Computed values

Formula; Symmetry; Case; Method; Remark; Result
α-quartz GeO2; P3121; vacancy–P complex (V_{Ge}–P_{Ge}), charge -3, atom: Ge with 5 O at 1.80 to 1.90 Å and 1 Ge at 2.68 Å, 1.9 Å from the defect; r²SCAN; -; "net Bader charge on Ge in the ground state 2.49 e; Δq_Bader(Ge) relative to the pristine bulk -0.03 e"
TiO2(001) (anatase, hydroxylated, terminal OH at 4.7 nm⁻²); -; "O atom (in C6H18N3O3Ti; bonded to H and O; donating an H bond to O) of the adsorbed product of the step O-Ti(NMe2)3* + O3 → O-Ti(NMe2)2(NMeCH2-OOOH)* (earlier: Ti(NMe2)4 binds at O-H and loses NMe2 as HNMe2), coverage 0.78 per nm²"; r2SCAN ΔSCF on r2SCAN+rVV10 geometries; "its lab check passed, but had no case like this; the real surface's full reconstruction is left out; the product may have lower forms"; O 1s initial-state shift vs. the substrate line 1.72 eV
MgZnO2 (Pmc21) with 6.25% of the Zn sites occupied by Sb (1.3×10²¹ cm⁻³); -; ordered alloy, periodic array of neutral dopants, at the undoped r2SCAN lattice, site symmetry m; r²SCAN; "not checked against measurements; another form is close in energy, and other methods may prefer it"; "average Sb nearest-neighbor distance 2.188 angstrom; distance from Sb to its closest neighboring atom 2.028 angstrom; maximum nearest-neighbour distance of Sb 2.660 angstrom; Sb displacement from the substitutional site 0.11 angstrom; mean radius R1 of the replaced atom's first coordination shell in the dopant-free host 1.982 angstrom; mean Δa/a0 (free cell) 0.606 %"
reaction Zr(N(CH3)2)3(Cp)* → Zr(N(CH3)2)3* + (Cp)* on Al-terminated D023-ZrAl3(110); -; -; harmonic transition-state theory on RPBE//rev-vdW-DF2; only an estimate, as no saddle converged; "log10 of the reverse rate constant in s⁻¹ at 300 °C, per site at unit coverages -4.1; log10 of the reactive sticking coefficient at 300 °C -21.1"